First-principles data

PET-OMat-S (machine-learned potential) predicts that Mg2ScAl (I4/mmm) has a lowest optical-branch frequency at the BZ center (negative for an imaginary mode) of 144.7 cm-1.

MACE-MPA-0 (machine-learned potential) predicts that BaCdZnBi2 (Cmc21) has a lowest optical-branch frequency at the BZ center (negative for an imaginary mode) of 30.37 cm-1.

PET-OMAD-S (machine-learned potential) predicts that La4AgAuPb4 (Cm) has a lowest optical-branch frequency at the BZ center (negative for an imaginary mode) of 21.17 cm-1.

PBEsol gives Y3SbO6 (R-3) a lowest optical-branch frequency at the BZ center (negative for an imaginary mode) of -126.3 cm-1, a ⟨ε∞⟩ of 5.008, a n_avg (long-wavelength limit, mean over directions) of 2.238 and a Δn (ne − no) of -0.051.

r2SCAN+rVV10 predicts that FeSn2C6P6 (P-31m) has a lowest optical-branch frequency at the BZ center (negative for an imaginary mode) of 27.77 cm-1.

MACE-MPA-0 (machine-learned potential) predicts that ScBiRu2O6 (C2/m) has a lowest optical-branch frequency at the BZ center (negative for an imaginary mode) of -286.4 cm-1.

PET-OMat-S (machine-learned potential) predicts that Co2In3 (P-3m1) has a lowest optical-branch frequency at the BZ center (negative for an imaginary mode) of 107.1 cm-1.

PBEsol predicts that HgSnBi (I4mm) (remark: doubtful: it relaxed to a cell whose proportions differ from the given one's by over 8%) has a lowest optical-branch frequency at the BZ center (negative for an imaginary mode) of 22.96 cm-1.